Computed values

crystal; case; functional; remark; result
regular Si-Si bond with added 2 Cl near the interface of SiO₂ on Si(001) (model 2); 1.9 angstroms inside the silicon from interface 1; HSE06; "one site in one model; the defect moves or rebonds away from this site; its rebonding leaves an atom further out short of a bond"; "integrated spin density in charge state +1 1 μB; largest Hirshfeld-projected spin on any one atom, an Si atom, charge state +1 0.38 μB"
free-standing graphene with a four-atom hole (one C and its three neighbours) whose 6 rim atoms each carry one H; in a 74-atom periodic cell of the sheet; rev-vdW-DF2 on r2SCAN+rVV10 geometries; -; total magnetic moment 2 μB